Relaxed structures from a DFT study of As on O's site at the threading edge (a-type) dislocation in ZnO (P63mc)

They can include metastable forms and reference structures, such as a clean host or a free molecule. Learned potentials proposed many of the starting structures, and made any amorphous part.

The defect in the perfect supercell (AsO335Zn336, charge +1), relaxed in r2SCAN:
672
Lattice="17.7938 -19.6126 0 21.0291 19.6126 0 0 0 10.4225" pbc="T T T"
Zn 11.283 -12.076 0.023
Zn 14.469 -11.945 0.019
Zn 9.686 -9.313 -0.001
Zn 16.174 -9.252 -0.001
Zn 12.894 -9.241 0.008
Zn 37.186 -1.153 0.01
Zn 29.134 1.85 0.002
Zn 32.386 1.84 0.029
Zn 30.707 4.656 0.014
Zn 29.117 7.465 0.003
Zn 17.79 -18.133 0.141
Zn 19.453 -14.755 0.102
Zn 33.713 4.85 0.12
Zn 16.043 -14.385 0.397
O 22.613 -14.941 1.946
O 17.785 -12.089 1.949
O 3.223 1.856 1.948
O 19.393 -14.921 2.032
O 11.338 -12.14 1.996
O 14.534 -12.089 1.99
O 21.016 -12.121 1.959
O 24.242 -12.14 1.96
O 9.704 -9.337 1.976
O 12.918 -9.303 1.982
O 16.168 -9.303 1.977
O 19.42 -9.304 1.966
O 22.647 -9.323 1.959
O 25.874 -9.338 1.956
O 8.083 -6.538 1.966
O 11.307 -6.514 1.968
O 14.549 -6.51 1.966
O 17.795 -6.51 1.962
O 21.038 -6.514 1.959
O 24.27 -6.527 1.958
O 27.499 -6.537 1.958
O 30.731 -6.545 1.959
O 6.464 -3.74 1.962
O 9.692 -3.722 1.962
O 12.931 -3.717 1.96
O 16.174 -3.716 1.958
O 19.417 -3.718 1.957
O 22.658 -3.722 1.958
O 25.892 -3.73 1.96
O 29.123 -3.736 1.964
O 32.355 -3.744 1.966
O 1.623 -1.003 1.962
O 37.197 -1.021 1.983
O 4.842 -0.942 1.964
O 8.073 -0.926 1.96
O 11.31 -0.922 1.958
O 14.551 -0.922 1.956
O 17.794 -0.923 1.955
O 21.038 -0.926 1.957
O 24.278 -0.929 1.961
O 27.515 -0.933 1.967
O 30.75 -0.935 1.975
O 33.982 -0.943 1.974
O 6.45 1.873 1.963
O 9.687 1.874 1.957
O 12.927 1.873 1.955
O 16.171 1.87 1.954
O 19.415 1.868 1.956
O 22.659 1.866 1.959
O 25.901 1.865 1.966
O 29.142 1.865 1.979
O 32.378 1.872 2.003
O 35.602 1.858 1.956
O 8.059 4.671 1.956
O 11.302 4.668 1.954
O 14.546 4.664 1.954
O 17.79 4.661 1.955
O 21.035 4.659 1.958
O 24.279 4.658 1.964
O 27.522 4.66 1.975
O 30.765 4.663 1.989
O 33.979 4.685 2.001
O 9.686 7.469 1.955
O 12.925 7.461 1.955
O 16.167 7.455 1.955
O 19.41 7.452 1.957
O 22.654 7.451 1.961
O 25.896 7.453 1.968
O 29.134 7.461 1.98
O 17.788 10.245 1.958
O 21.03 10.242 1.961
O 24.271 10.245 1.964
O 11.313 10.268 1.956
O 14.548 10.254 1.957
O 27.506 10.257 1.969
O 16.168 13.043 1.962
O 19.408 13.033 1.963
O 22.649 13.034 1.964
O 25.886 13.049 1.964
O 17.785 15.825 1.971
O 21.03 15.819 1.972
O 24.268 15.835 1.966
O 17.793 -17.869 2.103
O 16.112 -14.847 2.226
Zn 17.773 -15.943 2.54
Zn 21.03 -15.905 2.595
Zn 22.63 -13.075 2.588
Zn 19.396 -13.017 2.61
Zn 11.316 -10.256 2.618
Zn 24.26 -10.269 2.586
Zn 27.491 -10.276 2.584
Zn 14.542 -10.197 2.62
Zn 17.802 -10.207 2.599
Zn 21.035 -10.246 2.594
Zn 9.7 -7.461 2.599
Zn 22.652 -7.452 2.587
Zn 25.882 -7.47 2.585
Zn 29.112 -7.478 2.586
Zn 12.929 -7.424 2.602
Zn 16.174 -7.421 2.595
Zn 19.419 -7.429 2.591
Zn 4.864 -4.698 2.593
Zn 8.084 -4.667 2.591
Zn 24.271 -4.659 2.587
Zn 27.503 -4.671 2.588
Zn 30.734 -4.681 2.591
Zn 11.313 -4.642 2.592
Zn 14.553 -4.635 2.589
Zn 17.796 -4.636 2.587
Zn 21.037 -4.644 2.586
Zn 3.253 -1.918 2.6
Zn 6.466 -1.873 2.589
Zn 9.694 -1.853 2.588
Zn 22.655 -1.854 2.586
Zn 25.892 -1.865 2.59
Zn 29.126 -1.874 2.597
Zn 32.359 -1.884 2.6
Zn 35.566 -1.934 2.613
Zn 12.932 -1.846 2.586
Zn 16.173 -1.844 2.584
Zn 19.415 -1.847 2.584
Zn 1.68 0.845 2.618
Zn 37.157 0.828 2.625
Zn 4.848 0.923 2.593
Zn 8.074 0.941 2.588
Zn 11.309 0.947 2.584
Zn 14.549 0.948 2.583
Zn 17.791 0.946 2.583
Zn 21.034 0.942 2.585
Zn 24.275 0.937 2.59
Zn 27.513 0.931 2.599
Zn 30.748 0.922 2.614
Zn 33.985 0.909 2.619
Zn 6.446 3.741 2.587
Zn 9.684 3.741 2.583
Zn 12.924 3.74 2.582
Zn 16.167 3.738 2.582
Zn 19.41 3.735 2.584
Zn 22.652 3.732 2.588
Zn 25.892 3.73 2.596
Zn 29.128 3.727 2.614
Zn 8.071 6.539 2.584
Zn 11.306 6.535 2.582
Zn 14.545 6.531 2.582
Zn 17.787 6.527 2.584
Zn 21.029 6.525 2.587
Zn 24.27 6.525 2.593
Zn 27.508 6.528 2.604
Zn 30.741 6.535 2.622
Zn 12.927 9.327 2.584
Zn 16.165 9.32 2.585
Zn 19.407 9.317 2.587
Zn 22.648 9.317 2.59
Zn 25.887 9.321 2.596
Zn 29.119 9.333 2.605
Zn 14.545 12.117 2.588
Zn 17.785 12.109 2.59
Zn 21.028 12.106 2.592
Zn 24.27 12.111 2.593
Zn 27.504 12.126 2.595
Zn 16.159 14.902 2.597
Zn 19.406 14.895 2.598
Zn 22.655 14.896 2.597
Zn 21.039 17.68 2.608
Zn 14.517 -15.936 2.652
Zn 12.95 -13.042 2.674
Zn 16.177 -12.889 2.715
Zn 32.347 3.717 2.669
O 17.788 -15.901 4.545
O 14.524 -15.912 4.61
O 21.035 -15.899 4.562
O 12.952 -13.081 4.638
O 22.627 -13.077 4.567
O 16.172 -12.974 4.638
O 19.395 -13.03 4.572
O 11.326 -10.272 4.593
O 21.026 -10.254 4.569
O 24.254 -10.271 4.564
O 27.488 -10.275 4.561
O 14.548 -10.232 4.591
O 17.793 -10.231 4.574
O 9.707 -7.47 4.575
O 22.647 -7.456 4.564
O 25.879 -7.47 4.563
O 29.111 -7.476 4.563
O 12.934 -7.44 4.577
O 16.173 -7.435 4.571
O 19.413 -7.438 4.566
O 4.863 -4.694 4.569
O 8.087 -4.671 4.568
O 24.269 -4.66 4.564
O 27.503 -4.669 4.566
O 30.735 -4.677 4.568
O 11.316 -4.65 4.568
O 14.553 -4.642 4.566
O 17.793 -4.641 4.564
O 21.033 -4.647 4.563
O 3.245 -1.904 4.574
O 6.466 -1.874 4.567
O 9.695 -1.857 4.565
O 22.655 -1.855 4.564
O 25.893 -1.863 4.568
O 29.129 -1.869 4.575
O 32.36 -1.877 4.579
O 35.576 -1.91 4.585
O 12.932 -1.849 4.563
O 16.172 -1.847 4.561
O 19.414 -1.849 4.561
O 1.663 0.874 4.577
O 4.845 0.926 4.571
O 8.073 0.939 4.565
O 11.309 0.945 4.562
O 14.549 0.947 4.56
O 17.792 0.946 4.56
O 21.035 0.943 4.562
O 24.277 0.938 4.567
O 27.518 0.935 4.577
O 30.756 0.932 4.59
O 33.984 0.92 4.595
O 37.161 0.871 4.583
O 6.449 3.74 4.566
O 9.685 3.741 4.561
O 12.925 3.741 4.559
O 16.168 3.739 4.559
O 19.411 3.737 4.561
O 22.655 3.734 4.566
O 25.898 3.732 4.574
O 29.14 3.732 4.59
O 32.378 3.739 4.635
O 8.069 6.539 4.562
O 11.305 6.536 4.56
O 14.545 6.533 4.56
O 17.788 6.53 4.561
O 21.032 6.528 4.564
O 24.275 6.527 4.57
O 27.515 6.527 4.581
O 30.75 6.531 4.597
O 12.927 9.33 4.561
O 16.166 9.325 4.562
O 19.409 9.321 4.564
O 22.652 9.32 4.568
O 25.892 9.322 4.573
O 29.127 9.329 4.582
O 14.547 12.123 4.565
O 17.787 12.117 4.567
O 21.03 12.114 4.569
O 24.272 12.116 4.57
O 27.508 12.125 4.572
O 16.165 14.915 4.573
O 19.409 14.908 4.574
O 22.653 14.908 4.572
O 21.035 17.703 4.581
Zn 16.158 -14.899 5.04
Zn 17.798 -17.821 5.067
Zn 19.423 -14.924 5.091
Zn 22.635 -14.941 5.209
Zn 11.317 -12.128 5.234
Zn 21.033 -12.116 5.203
Zn 24.252 -12.137 5.19
Zn 9.7 -9.329 5.21
Zn 12.924 -9.296 5.213
Zn 16.176 -9.294 5.203
Zn 19.422 -9.298 5.196
Zn 22.651 -9.32 5.193
Zn 25.876 -9.337 5.191
Zn 8.084 -6.535 5.199
Zn 11.31 -6.51 5.201
Zn 14.553 -6.502 5.199
Zn 17.797 -6.503 5.195
Zn 21.038 -6.51 5.192
Zn 24.269 -6.526 5.191
Zn 27.498 -6.539 5.192
Zn 30.73 -6.548 5.193
Zn 32.351 -3.751 5.201
Zn 6.467 -3.74 5.196
Zn 9.695 -3.72 5.195
Zn 12.933 -3.712 5.193
Zn 16.174 -3.71 5.191
Zn 19.416 -3.713 5.191
Zn 22.655 -3.721 5.191
Zn 25.889 -3.732 5.194
Zn 29.12 -3.741 5.197
Zn 1.627 -0.988 5.22
Zn 33.976 -0.957 5.217
Zn 37.204 -0.999 5.215
Zn 4.85 -0.944 5.196
Zn 8.077 -0.928 5.194
Zn 11.313 -0.92 5.191
Zn 14.553 -0.918 5.189
Zn 17.794 -0.919 5.189
Zn 21.035 -0.924 5.19
Zn 24.274 -0.93 5.194
Zn 27.509 -0.937 5.201
Zn 30.744 -0.945 5.209
Zn 32.369 1.849 5.23
Zn 3.237 1.855 5.225
Zn 6.459 1.87 5.193
Zn 9.693 1.874 5.191
Zn 12.93 1.875 5.188
Zn 16.171 1.873 5.188
Zn 19.413 1.87 5.189
Zn 22.654 1.867 5.193
Zn 25.893 1.863 5.2
Zn 29.13 1.858 5.213
Zn 8.072 4.672 5.191
Zn 11.308 4.67 5.188
Zn 14.548 4.666 5.187
Zn 17.789 4.663 5.188
Zn 21.031 4.66 5.191
Zn 24.272 4.659 5.197
Zn 27.508 4.661 5.208
Zn 30.74 4.668 5.235
Zn 9.692 7.471 5.189
Zn 12.928 7.463 5.188
Zn 16.167 7.457 5.189
Zn 19.409 7.453 5.191
Zn 22.649 7.453 5.195
Zn 25.887 7.457 5.202
Zn 29.121 7.467 5.215
Zn 17.788 10.247 5.192
Zn 21.028 10.245 5.195
Zn 24.267 10.249 5.198
Zn 11.314 10.268 5.189
Zn 14.548 10.254 5.19
Zn 27.502 10.262 5.203
Zn 16.168 13.044 5.195
Zn 19.408 13.037 5.198
Zn 22.649 13.038 5.198
Zn 25.885 13.052 5.198
Zn 17.788 15.829 5.205
Zn 21.031 15.828 5.202
Zn 24.27 15.839 5.199
Zn 14.537 -12.077 5.262
Zn 17.815 -12.077 5.252
Zn 35.598 1.836 5.26
Zn 33.987 4.668 5.29
O 17.802 -17.833 7.029
O 16.145 -14.838 7.001
O 19.43 -14.902 7.071
O 22.613 -14.942 7.19
O 11.331 -12.136 7.213
O 14.541 -12.082 7.228
O 17.796 -12.091 7.22
O 21.021 -12.118 7.179
O 24.247 -12.137 7.169
O 9.703 -9.334 7.188
O 12.923 -9.3 7.187
O 16.173 -9.294 7.179
O 19.416 -9.301 7.172
O 22.648 -9.322 7.17
O 25.875 -9.337 7.168
O 8.082 -6.536 7.177
O 11.307 -6.513 7.177
O 14.55 -6.506 7.176
O 17.796 -6.506 7.171
O 21.038 -6.513 7.169
O 24.27 -6.526 7.168
O 27.5 -6.537 7.17
O 30.732 -6.543 7.171
O 6.463 -3.738 7.174
O 9.691 -3.721 7.172
O 12.931 -3.715 7.17
O 16.174 -3.714 7.168
O 19.417 -3.716 7.168
O 22.657 -3.721 7.168
O 25.892 -3.73 7.171
O 29.124 -3.737 7.175
O 32.356 -3.741 7.18
O 1.619 -0.979 7.192
O 37.209 -0.995 7.184
O 4.844 -0.936 7.175
O 8.073 -0.926 7.171
O 11.31 -0.922 7.168
O 14.551 -0.921 7.167
O 17.795 -0.922 7.166
O 21.038 -0.925 7.168
O 24.278 -0.929 7.171
O 27.515 -0.934 7.178
O 30.751 -0.936 7.188
O 33.984 -0.935 7.197
O 3.209 1.869 7.204
O 6.446 1.87 7.172
O 9.685 1.873 7.169
O 12.927 1.873 7.166
O 16.171 1.871 7.165
O 19.415 1.869 7.167
O 22.659 1.866 7.171
O 25.902 1.864 7.178
O 29.145 1.861 7.192
O 32.387 1.859 7.21
O 35.637 1.868 7.24
O 8.061 4.671 7.17
O 11.302 4.668 7.166
O 14.546 4.665 7.165
O 17.79 4.662 7.166
O 21.034 4.659 7.169
O 24.278 4.659 7.175
O 27.521 4.66 7.186
O 30.768 4.663 7.215
O 9.688 7.47 7.167
O 12.926 7.462 7.166
O 16.167 7.456 7.166
O 19.41 7.452 7.168
O 22.653 7.451 7.172
O 25.894 7.454 7.18
O 29.132 7.461 7.194
O 17.788 10.247 7.169
O 21.03 10.244 7.172
O 24.27 10.246 7.175
O 11.314 10.269 7.167
O 14.548 10.255 7.168
O 27.506 10.258 7.181
O 16.169 13.047 7.172
O 19.408 13.037 7.175
O 22.65 13.036 7.174
O 25.885 13.052 7.175
O 17.79 15.835 7.179
O 21.03 15.823 7.177
O 24.267 15.842 7.175
O 34.035 4.657 7.291
Zn 17.783 -15.886 7.415
Zn 14.684 -15.862 7.78
Zn 20.984 -15.869 7.794
Zn 12.951 -13.054 7.822
Zn 19.409 -13.069 7.784
Zn 22.635 -13.067 7.798
Zn 16.173 -13.048 7.787
Zn 11.322 -10.251 7.815
Zn 24.259 -10.267 7.796
Zn 27.491 -10.275 7.795
Zn 14.553 -10.2 7.815
Zn 17.796 -10.208 7.809
Zn 21.029 -10.244 7.795
Zn 9.701 -7.459 7.807
Zn 22.652 -7.452 7.796
Zn 25.882 -7.468 7.796
Zn 29.113 -7.478 7.797
Zn 12.93 -7.425 7.806
Zn 16.175 -7.419 7.804
Zn 19.418 -7.429 7.798
Zn 4.86 -4.694 7.801
Zn 8.083 -4.666 7.802
Zn 24.271 -4.659 7.797
Zn 27.504 -4.671 7.799
Zn 30.736 -4.68 7.803
Zn 11.313 -4.642 7.8
Zn 14.553 -4.633 7.8
Zn 17.796 -4.634 7.797
Zn 21.036 -4.643 7.796
Zn 3.247 -1.905 7.801
Zn 6.464 -1.871 7.801
Zn 9.694 -1.853 7.798
Zn 22.655 -1.854 7.797
Zn 25.892 -1.865 7.801
Zn 29.127 -1.874 7.807
Zn 32.363 -1.881 7.814
Zn 35.586 -1.915 7.809
Zn 12.932 -1.845 7.796
Zn 16.173 -1.843 7.795
Zn 19.415 -1.847 7.795
Zn 1.591 0.899 7.795
Zn 4.838 0.927 7.806
Zn 8.071 0.94 7.797
Zn 11.309 0.946 7.795
Zn 14.549 0.948 7.793
Zn 17.791 0.946 7.794
Zn 21.034 0.942 7.796
Zn 24.275 0.937 7.801
Zn 27.514 0.929 7.809
Zn 30.755 0.923 7.823
Zn 34.007 0.923 7.831
Zn 37.267 0.874 7.811
Zn 6.449 3.735 7.798
Zn 9.685 3.741 7.796
Zn 12.925 3.74 7.793
Zn 16.167 3.738 7.793
Zn 19.41 3.736 7.795
Zn 22.652 3.733 7.799
Zn 25.892 3.729 7.806
Zn 29.129 3.725 7.814
Zn 32.378 3.719 7.82
Zn 8.073 6.54 7.795
Zn 11.308 6.535 7.794
Zn 14.546 6.531 7.793
Zn 17.787 6.528 7.795
Zn 21.029 6.526 7.798
Zn 24.269 6.525 7.803
Zn 27.506 6.527 7.813
Zn 30.74 6.535 7.831
Zn 12.928 9.328 7.795
Zn 16.166 9.322 7.796
Zn 19.407 9.318 7.798
Zn 22.648 9.318 7.801
Zn 25.887 9.322 7.806
Zn 29.119 9.335 7.813
Zn 14.547 12.119 7.798
Zn 17.785 12.111 7.8
Zn 21.028 12.109 7.801
Zn 24.27 12.113 7.802
Zn 27.503 12.128 7.805
Zn 16.166 14.909 7.803
Zn 19.407 14.9 7.805
Zn 22.655 14.901 7.803
Zn 21.035 17.685 7.809
O 15.302 -15.983 9.741
As 17.344 -16.019 9.707
O 20.893 -15.853 9.794
O 22.619 -13.076 9.779
O 12.943 -13.029 9.817
O 19.408 -12.983 9.772
O 16.097 -12.829 9.771
O 24.254 -10.273 9.776
O 27.487 -10.277 9.773
O 11.319 -10.243 9.797
O 17.794 -10.168 9.785
O 21.03 -10.223 9.774
O 14.526 -10.133 9.79
O 9.702 -7.458 9.785
O 25.88 -7.47 9.774
O 29.111 -7.476 9.775
O 12.923 -7.402 9.782
O 16.173 -7.403 9.781
O 19.417 -7.416 9.775
O 22.652 -7.446 9.774
O 4.874 -4.706 9.778
O 8.086 -4.666 9.779
O 24.272 -4.656 9.774
O 27.504 -4.669 9.777
O 30.735 -4.674 9.781
O 11.311 -4.634 9.777
O 14.552 -4.626 9.776
O 17.795 -4.628 9.774
O 21.036 -4.639 9.773
O 35.536 -1.964 9.783
O 3.277 -1.935 9.776
O 6.466 -1.867 9.779
O 22.656 -1.852 9.774
O 25.894 -1.862 9.779
O 29.13 -1.867 9.785
O 32.365 -1.863 9.793
O 9.693 -1.849 9.775
O 12.931 -1.841 9.773
O 16.172 -1.84 9.772
O 19.415 -1.844 9.772
O 37.186 0.678 9.782
O 1.643 0.802 9.783
O 4.824 0.94 9.784
O 8.063 0.945 9.776
O 11.305 0.949 9.773
O 17.791 0.949 9.771
O 21.035 0.945 9.773
O 24.278 0.939 9.778
O 27.52 0.932 9.787
O 30.771 0.938 9.803
O 14.547 0.95 9.771
O 34.033 0.969 9.816
O 6.417 3.739 9.778
O 9.672 3.742 9.774
O 12.92 3.742 9.771
O 16.165 3.74 9.771
O 19.41 3.737 9.772
O 22.654 3.734 9.777
O 25.895 3.729 9.784
O 29.129 3.721 9.795
O 32.38 3.723 9.812
O 8.064 6.536 9.774
O 11.302 6.534 9.771
O 14.543 6.532 9.771
O 17.787 6.529 9.772
O 21.031 6.527 9.775
O 24.275 6.524 9.781
O 27.517 6.523 9.791
O 30.756 6.524 9.814
O 12.924 9.327 9.772
O 16.164 9.322 9.773
O 19.408 9.318 9.775
O 22.652 9.316 9.778
O 25.895 9.317 9.783
O 29.128 9.325 9.792
O 14.54 12.116 9.775
O 17.782 12.109 9.777
O 21.03 12.106 9.779
O 24.278 12.106 9.78
O 27.512 12.12 9.782
O 16.147 14.895 9.779
O 19.402 14.89 9.784
O 22.666 14.886 9.78
O 21.049 17.639 9.786
Zn 22.598 -14.947 10.392
Zn 21.055 -12.07 10.406
Zn 24.25 -12.14 10.404
Zn 17.809 -12.016 10.388
Zn 19.432 -9.269 10.412
Zn 22.661 -9.306 10.405
Zn 25.877 -9.337 10.401
Zn 8.078 -6.528 10.411
Zn 11.297 -6.489 10.414
Zn 14.549 -6.483 10.41
Zn 17.801 -6.486 10.406
Zn 21.045 -6.499 10.404
Zn 24.274 -6.521 10.403
Zn 27.499 -6.538 10.403
Zn 30.729 -6.546 10.403
Zn 6.466 -3.735 10.406
Zn 9.69 -3.711 10.407
Zn 12.93 -3.703 10.405
Zn 16.175 -3.702 10.403
Zn 19.419 -3.707 10.402
Zn 22.659 -3.716 10.403
Zn 25.89 -3.73 10.405
Zn 29.12 -3.74 10.409
Zn 32.352 -3.743 10.409
Zn 1.649 -1.068 10.409
Zn 4.849 -0.935 10.408
Zn 8.076 -0.922 10.405
Zn 11.311 -0.916 10.403
Zn 14.552 -0.914 10.401
Zn 17.795 -0.916 10.4
Zn 21.037 -0.921 10.402
Zn 24.275 -0.929 10.406
Zn 27.509 -0.938 10.413
Zn 30.743 -0.943 10.42
Zn 33.987 -0.939 10.416
Zn 35.712 1.79 10.414
Zn 3.193 1.856 10.394
Zn 6.448 1.869 10.409
Zn 9.687 1.875 10.402
Zn 12.927 1.876 10.4
Zn 16.17 1.875 10.399
Zn 19.413 1.871 10.4
Zn 22.655 1.867 10.404
Zn 25.895 1.861 10.411
Zn 8.053 4.668 10.4
Zn 11.299 4.668 10.399
Zn 14.544 4.665 10.398
Zn 17.788 4.662 10.4
Zn 21.03 4.66 10.403
Zn 24.27 4.658 10.409
Zn 27.502 4.657 10.42
Zn 22.65 7.45 10.406
Zn 9.688 7.468 10.4
Zn 12.924 7.46 10.399
Zn 16.166 7.454 10.4
Zn 19.408 7.451 10.402
Zn 25.888 7.453 10.413
Zn 14.545 10.249 10.402
Zn 17.785 10.24 10.404
Zn 21.028 10.238 10.406
Zn 24.269 10.241 10.409
Zn 11.313 10.267 10.4
Zn 27.501 10.258 10.414
Zn 16.16 13.03 10.408
Zn 19.406 13.02 10.409
Zn 22.654 13.02 10.41
Zn 25.889 13.044 10.41
Zn 17.77 15.787 10.417
Zn 21.038 15.775 10.419
Zn 24.282 15.816 10.411
